DFT results

[HSE] AlBaCuSi2 (space group I-4m2): volume per atom = 20 A^3/atom